DFT results

crystal, case, method, remark, result
"In-Ga-Zn oxide (amorphous, 1:3:6 metal atomic ratio)", "Zn atom (bonded to 4 O; 2.03 Å from the defect) at an O vacancy (charge +2; the missing O was bonded to 1 Ga and 3 Zn; nearest metals Zn at 2.0 Å, Zn at 2.5 Å, Zn at 2.8 Å, Zn at 2.8 Å and Ga at 3.0 Å)", DFT-r2SCAN, such values missed their lab check; a learned potential made the glass; includes a lasting rearrangement of the glass, quadrupole coupling C_Q of ⁶⁷Zn 35.9 MHz; field-gradient asymmetry η 0.33
"In-Ga-Zn oxide (amorphous, 1:2:1 metal atomic ratio)", "Zn atom (bonded to 5 O; to 4 O without the defect; 3.97 Å from the defect) at an O vacancy (charge 0; the missing O was bonded to 1 In, 1 Ga and 1 Zn; nearest metals Ga at 1.6 Å, Zn at 1.8 Å, In at 2.5 Å, Zn at 3.2 Å and Ga at 3.3 Å)", LAK on r2SCAN geometries, such values missed their lab check; a learned potential made the glass, quadrupole coupling C_Q of ⁶⁷Zn -20.7 MHz
amorphous In-Zn oxide (In:Zn = 1:2), "Zn atom (bonded to 4 O; 3.22 Å from the defect) at an O vacancy (charge 0; the missing O was bonded to 3 Zn; nearest metals Zn at 1.5 Å, Zn at 1.7 Å, Zn at 1.7 Å, Zn at 2.9 Å and Zn at 3.2 Å)", DFT-r2SCAN, such values missed their lab check; a learned potential made the glass, quadrupole coupling C_Q of ⁶⁷Zn 30.6 MHz; field-gradient asymmetry η 0.24
"In-Ga-Zn oxide (amorphous, 2:1:3 metal atomic ratio)", "Zn atom (bonded to 4 O; 3.95 Å from the defect) at an O vacancy holding one H (charge -1; as H on metal; the missing O was bonded to 2 In and 2 Zn; nearest metals Zn at 1.5 Å, In at 1.7 Å, Zn at 2.1 Å, In at 2.5 Å and In at 3.5 Å)", LAK on r2SCAN geometries, "such values missed their lab check; a learned potential made the glass; it may ionize in a larger cell; metals trap two of the electrons, and in HSE06 such forms are almost never as stable as charge +1", quadrupole coupling C_Q of ⁶⁷Zn 25.7 MHz
amorphous In-Ga-Zn oxide (In:Ga:Zn = 2:3:1), "Zn atom (bonded to 4 O; 3.00 Å from the defect) at an O vacancy holding one H (charge -1; as H on metal; the missing O was bonded to 1 In and 2 Ga; nearest metals Ga at 1.7 Å, In at 1.8 Å, Ga at 2.1 Å, Ga at 3.0 Å and Ga at 3.5 Å)", DFT-r2SCAN, "such values missed their lab check; a learned potential made the glass; the structure isn't a minimum in HSE06; metals trap two of the electrons, and in HSE06 such forms are almost never as stable as charge +1; includes a lasting rearrangement of the glass", quadrupole coupling C_Q of ⁶⁷Zn 23.4 MHz; field-gradient asymmetry η 0.56
a-Ga-Zn-O (cation ratio Ga:Zn = 1:2), "Zn atom (bonded to 5 O; 3.86 Å from the defect) at an O vacancy holding one H (charge -1; as H on metal; the missing O was bonded to 3 Ga; nearest metals Ga at 1.5 Å, Ga at 1.9 Å, Ga at 2.0 Å, Zn at 2.5 Å and Zn at 3.4 Å)", LAK on r2SCAN geometries, "such values missed their lab check; a learned potential made the glass; it may ionize in a larger cell; metals trap two of the electrons, and in HSE06 such forms are almost never as stable as charge +1", quadrupole coupling C_Q of ⁶⁷Zn 11.8 MHz
"In-Ga-Zn oxide (amorphous, 1:1:4 metal atomic ratio)", "Zn atom (bonded to 3 O and 1 H; to 4 O without the defect; 1.84 Å from the defect) at an O vacancy holding two H (charge 0; as two H on metals; the missing O was bonded to 1 In, 1 Ga and 2 Zn; nearest metals Ga at 1.8 Å, Zn at 2.1 Å, In at 2.4 Å, Zn at 2.6 Å and Ga at 3.3 Å)", DFT-r2SCAN, such values missed their lab check; a learned potential made the glass, quadrupole coupling C_Q of ⁶⁷Zn -27.9 MHz; field-gradient asymmetry η 0.76
"In-Ga-Zn oxide (amorphous, 2:1:1 metal atomic ratio)", "Zn atom (bonded to 4 O and 1 H; to 4 O without the defect; 2.10 Å from the defect) at an O vacancy with one H 2.6 Å away (charge -1; as H on metal; the missing O was bonded to 1 In, 1 Ga and 2 Zn; the metals nearest to the vacant site are Ga at 1.6 Å, In at 1.7 Å, Zn at 2.2 Å, Zn at 2.3 Å and Zn at 3.6 Å)", LAK on r2SCAN geometries, "such values missed their lab check; a learned potential made the glass; metals trap two of the electrons, and in HSE06 such forms are almost never as stable as charge +1", quadrupole coupling C_Q of ⁶⁷Zn -21.4 MHz